First-principles data

The band of the Si-H stretch of SiH bonded to Ge and two Si (one mode per cell) at the reacting site after the step SiHCl3(g) → SiCl3* + H* (at the two atoms of one dimer (bare Si and bare Ge)) on clean, 2×1-reconstructed (001) face of silicon (2.4 nm² cell) was studied in rev-vdW-DF2 (remark: the product may have lower forms), where its harmonic frequency equals 2089 cm-1. Within r²SCAN+rVV10, a gain peak (mostly the rock of CH3 bonded to O) in the infrared difference spectrum (after less before, reacting groups only, field normal to the surface, 20 cm-1 line width) of the step O-HfCl3* + MeOH → O-HfCl2(OMe)* + HCl (earlier: HfCl4 binds at O-H and loses Cl as HCl) on OH-terminated α-cristobalite SiO2(101) with 4.9 single Si-OH groups per nm² (1.6 nm² cell) (remark: such values missed their lab check in r2SCAN+rVV10; the product may have lower forms) is found to have a harmonic frequency of 1181 cm-1. Within r²SCAN+rVV10, the band of the symmetric N-H stretch of weakly hydrogen-bonded NH2 bonded to Si (one mode per cell) at the reacting site before the step N-H* + B2H6 → N-B2H5* + H2 on β-Si3N4(0001) with 6.0 NH2/nm² and 6.0 NH/nm² (1.5 nm² cell) (remark: such values missed their lab check in r2SCAN+rVV10) is found to have a harmonic frequency of 3499 cm-1 and a harmonic band position after H → D exchange of 2529 cm-1. The band of the Al-O stretch of OH bonded to Al (one mode per cell) at the reacting site before the step O-H* + SiMe3(NMe2) → O-SiMe3* + HNMe2 on amorphous Al2O3 with a surface OH density of 7.2 nm⁻² (1.1 nm² cell) was studied in PBEsol (remark: such values missed their lab check in r2SCAN+rVV10; one small patch, and a learned potential made the glass), where its harmonic frequency equals 798 cm-1. Within rev-vdW-DF2, the band of the bend of OH bonded to two Hf (the 3rd highest in wavenumber of 5 such; 2 modes per cell) at the reacting site after the step O-H* + TiCl4 → O-TiCl3* + HCl on hydroxylated (-111) surface of monoclinic HfO2 with 2.3 terminal OH/nm² and 2.3 bridging OH/nm² (1.3 nm² cell) (remark: such values missed their lab check in r2SCAN+rVV10; the product may have lower forms) is found to have a mean harmonic wavenumber weighted by IR intensity of 927 cm-1. Within RPBE at r²SCAN's lattice, the Fe_Ga–Li_i complex in gallium nitride (charge 0, Cs symmetry, local vibrational mode: the highest of 6) is found to have a harmonic vibrational frequency of 783 cm-1.